Computed values

When CoNi3Al4 (space group P4/mmm) is calculated with DFT (r2SCAN), the net magnetic moment μ is 0.16 μB per atom.